optB88-vdW//r2SCAN+rVV10 run on pristine TiN(100), reaction Ru(EtCp)2 → C14H17Ru* + H* (by C-H scission, on the surface's metal atoms; Ru(EtCp)2 = bis(ethylcyclopentadienyl)ruthenium) at a full inhibitor layer of 1-octanethiol (bound by OctSH → C8H17S* + ½ H2; 5.6 per nm²), supercell area of 1.78 nm² (remark: not checked against measurements; from a constrained structure, not a true saddle) finished: TS energy relative to separated reactants = 6.54 eV, change in transition-state energy on inhibition, inhibited minus uninhibited, most favourable site on each surface = 6.33 eV
r2SCAN+rVV10 run on bare copper(111), reaction Ru(EtCp)2 → C14H17Ru* + H* (by C-H scission; Ru(EtCp)2 = bis(ethylcyclopentadienyl)ruthenium) at a full inhibitor layer of isopropanol (bound by iPrOH → C3H7O* + ½ H2; 3.4 per nm²), supercell area of 1.48 nm² (remark: not checked against measurements; the inhibitors move aside, over an unknown barrier) finished: TS energy relative to separated reactants = 1.34 eV, ΔE‡ (from the adsorbed state) = 1.96 eV, change in transition-state energy on inhibition, inhibited minus uninhibited, most favourable site on each surface = 1.38 eV, ΔE, separated reactants → adsorbed products = 0.63 eV
rev-vdW-DF2//r2SCAN+rVV10 run on product state of O-H* + Ru(EtCp)(dmpd) → O-Ru(EtCp)* + Hdmpd on a-HfO2 at 6.7 OH nm⁻², reaction Ru(EtCp)* + H2 → RuH(EtCp)* + H* (with that H on an atom that held the fragment), supercell area of 1.19 nm² (remark: not checked against measurements; an approximate top, which may be no true saddle; one patch of a glass that a learned potential made; the reference surface relaxed to a lower form) finished: TS energy relative to separated reactants = 0.46 eV
r2SCAN+rVV10 run on bare Mo(110), reaction [C4H9S]* + Mo(CO)6 → [C4H9S]Mo(CO)5* + CO at a full inhibitor layer of butanethiol (bound by BuSH → C4H9S* + ½ H2; 5.9 per nm²), 1.54 nm² cell (remark: not checked against measurements; a structure isn't fully relaxed; from a constrained structure, not a true saddle) finished: TS energy relative to separated reactants = 4.50 eV, ΔE‡ (from the adsorbed state) = 4.90 eV
rev-vdW-DF2//r2SCAN+rVV10 run on bare ruthenium(10-10), reaction Hf(NMe2)4 → Hf(NMe2)3* + NMe2* (Hf(NMe2)4 = tetrakis(dimethylamido)hafnium) at a full inhibitor layer of aniline (bound by aniline → C6H6N* + ½ H2; 3.3 per nm²), supercell area of 0.92 nm² (remark: not checked against measurements; its electronic state is in doubt; r2SCAN+rVV10's magnetism here may be an artefact; the inhibitors move aside, over an unknown barrier) finished: TS energy relative to separated reactants = 2.08 eV, change in transition-state energy on inhibition, inhibited minus uninhibited, most favourable site on each surface = 5.58 eV, ΔE, separated reactants → adsorbed products = 1.45 eV
optB88-vdW//r2SCAN+rVV10 run on amorphous Al2O3 with 7.2 OH per nm², reaction O-[C4H12NSi]* + MoO2(acac)2 → O-MoO(acac)2(O[C4H12NSi])* (MoO2(acac)2 = bis(acetylacetonato)dioxomolybdenum) at a full inhibitor layer of bis(dimethylamino)dimethylsilane (bound by SiMe2(NMe2)2 + H* → SiC4H12N* + C2H7N; 1.8 per nm²), 1.11 nm² cell (remark: not checked against measurements; one patch of a glass that a learned potential made; the slab has a lower form) finished: TS energy relative to separated reactants = 1.49 eV, ΔE, separated reactants → adsorbed products = -0.81 eV
rev-vdW-DF2//r2SCAN+rVV10 run on bare tungsten(110), reaction [C8H18O3P]H* + HfCl4 → [C8H18O3P]HfCl3* + HCl at a full inhibitor layer of octylphosphonic acid (bound by OctPO3H2 → PC8H18O3* + ½ H2; 5.4 per nm²), supercell area of 1.48 nm² (remark: not checked against measurements; from a constrained structure, not a true saddle) finished: TS energy relative to separated reactants = 4.18 eV, ΔE‡ (from the adsorbed state) = 4.62 eV
optB88-vdW//r2SCAN+rVV10 run on amorphous SiO2 with 4.1 OH/nm², reaction O-[C3H9Si]* + Cu(dmap)2 → O-Cu(dmap)* + [C3H9Si]dmap (Cu(dmap)2 = bis(1-dimethylamino-2-propoxo)copper) at a full inhibitor layer of (dimethylamino)trimethylsilane (bound by SiMe3(NMe2) + H* → SiC3H9* + C2H7N; 2.8 per nm²), supercell area of 1.45 nm² (remark: not checked against measurements; an unconfirmed saddle; one patch of a glass that a learned potential made; the slab has a lower form) finished: TS energy relative to separated reactants = 1.42 eV